DFT (PBE) run on hexagonal yttrium oxysulphide(11-20) slab, 3.8 Å thick film finished: γ_surf = 1.01 J/m^2
SCAN run on SnO2 (tin dioxide) (P3_221, no. 154), (0001) facet, 10.6 Å thick film (remark: doubtful: it includes the strain energy of another functional's geometry) finished: γ_surf = 0.49 J/m^2
SevenNet-l3i5+D3(BJ) (machine-learned potential) run on Na2CsBO3(100) slab (Pmmn, no. 59), 14.7 Å thick film finished: γ_surf = 0.87 J/m^2
DFT-LDA run on Te (tellurium) (Pm-3m, no. 221), (001) facet, 16.0 Å thick film (remark: doubtful: it includes the strain energy of another functional's geometry) finished: γ_surf = 0.31 J/m^2
PET-OMAD-S (machine-learned potential) run on HgCd2Mg2TeSe4(100) slab (C2, no. 5), 14.5 Å thick film (remark: doubtful: the cells may differ in a second way, such as a distortion that only some of them made, so their differences needn't come from the stated change) finished: γ_surf = 0.63 J/m^2
DFT-LDA run on NbTaP2(100) slab (Imm2, no. 44), 5.0 Å thick film (remark: doubtful: it includes the strain energy of another functional's geometry) finished: γ_surf = 3.13 J/m^2
DFT-LDA run on NbTa2C3(10-10) slab (P-3m1, no. 164), 5.4 Å thick film (remark: doubtful: it includes the strain energy of another functional's geometry) finished: γ_surf = 3.96 J/m^2
SevenNet-0 (machine-learned potential) run on hcp Cu (P63/mmc), (0001) surface, 10.3 Å film finished: γ_surf = 1.30 J/m^2; vs lab value: Cu (Fm-3m): mean surface energy 1.67 J/m² (near melting point)
EAM (force field) run on MgNi(110) slab (Pm-3m, no. 221), 8.5 Å thick film finished: γ_surf = 0.41 J/m^2
rVV10 run on MoTiSi4(110) slab (F222, no. 22), 6.1 Å thick film (remark: doubtful: it includes the strain energy of another functional's geometry) finished: γ_surf = 2.40 J/m^2
PET-MAD-S 1.6 (machine-learned potential) run on WIrO4 (Cmmm), (100) surface, 13.2 Å film finished: γ_surf = 2.04 J/m^2
MACE-MPA-0 (machine-learned potential) run on monoclinic hafnia(010) slab, 7.8 Å thick film finished: γ_surf = 2.41 J/m^2